According to HSE06-D3(BJ)//r2SCAN+rVV10, the etch step (*O)2(*SiF)SiF + HF(g) → (*O)2SiF2 + *SiHF (HF breaking the Si-Si dimer bond; O inserted in two of its back bonds) on Si(100)-(2×1), with one F on each dimer atom (1.18 nm² cell) (remark: not checked against measurements) has a binding energy of the reactant to the surface (negative if bound) of -0.22 eV and a ΔE_rxn from isolated reactants to product of -1.84 eV.